Compound & Space group & Case & Functional & Remark & ΔE$_f$ [eV per atom] \\
\hline
GeBiSbSe4 & - & sheet & DFT-HSE06 & - & -0.25 \\
Ta$_2$TiScO$_8$ & P2, No. 3 & - & DFT-r2SCAN & - & -3.32 \\
NiMn$_3$Fe$_{12}$ & Pm-3m, No. 221 & - & DFT-HSE06 & doubtful: it includes the strain energy of another functional's geometry & 0.08 \\
ordered LaInSe$_{0.5}$S$_{2.5}$ & Cm, No. 8 & - & optPBE-vdW & doubtful: it includes the strain energy of another functional's geometry & -1.38 \\
Zn$_3$Mg$_2$S$_2$O$_3$ & P1, No. 1 & - & DFT-r2SCAN & - & -1.71 \\
Cu$_3$SrBa$_2$As$_3$ & R32, No. 155 & R32 ordering, 42% unlike pairs & DFT-PBEsol & - & -0.77 \\
Bi$_2$MgCaRb$_2$ & P-4m2, No. 115 & - & DFT (LDA) & - & -0.66 \\
AgAuMg & I4mm, No. 107 & - & DFT-r2SCAN & - & -0.34 \\
Cu$_5$Mo & P-62m, No. 189 & - & optB88-vdW & doubtful: it includes the strain energy of another functional's geometry & 0.23 \\
GaCaF$_5$ & Immm, No. 71 & - & DFT-r2SCAN & - & -3.47 \\
WNb$_2$TaS$_8$ & Imm2, No. 44 & - & PET-OMAD-S (machine-learned potential) & doubtful: it includes the strain energy of another functional's geometry & -1.07 \\
ordered CdSn$_{0.5}$Si$_{0.5}$AsSb & P1, No. 1 & - & OFR2 & doubtful: it includes the strain energy of another functional's geometry & -0.06 \\